Computed values

| compound | space group | case | method | work function Φ [eV] |
|---|---|---|---|---|
| YHfIr₂ (111) | Fm3̄m, cubic | - | r2SCAN | 2.85 |
| AcAl₂ (001) | Imma, orthorhombic | - | r2SCAN | 2.50 |
| TiV₂Tc₂ (215) | P4/mmm, tetragonal | - | r2SCAN | 3.99 |
| RhBi₄ (211) | Ia3̄d, cubic | - | r2SCAN+rVV10 | 3.93 |
| Mn2Co2Ni2SnGe | R-3m | (11-20) surface | r2SCAN | 4.56 |
| MoAlSi (21̄1̄1) | P3₂12, trigonal | - | r2SCAN | 4.50 |
| LiCu₂Se₂ (001) | P4̄2₁m, tetragonal | - | r2SCAN | 5.49 |
| AcSn₃ (101) | I4/mmm, tetragonal | - | r2SCAN | 4.04 |
| LaPdGa₆ (112) | P4/mmm, tetragonal | - | r2SCAN | 4.31 |
| Fe₃Cd₂B (100) | P4₁32, cubic | - | r2SCAN | 3.96 |
| HfRh (010) | Cmcm, orthorhombic | - | r2SCAN | 4.06 |
| Tb₂Ni₂O₇ (211) | Fd3̄m, cubic | no spin | r2SCAN | 5.25 |
| Ta4FeSiB2 | I4/mcm | (211) surface | r2SCAN | 4.43 |
| CaTi2MoN4 | P63/mmc | (10-10) surface | r2SCAN | 2.95 |
| V2Ni4Cu3 | C2/m | (001) surface | r2SCAN | 4.92 |
| RePt₃ (101̄4) | R3̄m, rhombohedral | - | r2SCAN+rVV10 | 5.52 |
| TaW₅Si₂ (001) | Pmma, orthorhombic | - | r2SCAN | 4.44 |
| Pt₂ZrAl (101̄6) | P6₃/mmc, hexagonal | - | PBEsol | 3.95 |
| TaCo4Al3 | I4/mmm | (101) surface | r2SCAN | 4.52 |
| CsCl-type LuPd (111) | Pm3̄m, cubic | - | r2SCAN+rVV10 | 3.39 |
| Pt8Cu | I4/mmm | (301) surface | r2SCAN | 5.63 |
| B2 YZn (111) | Pm3̄m, cubic | - | r2SCAN | 3.21 |
| Ni3B | Pnma | (110) surface, no spin | r2SCAN | 5.20 |
| Ti2Ta3Hg2C4 | P-3m1 | (0001) surface | r2SCAN | 4.46 |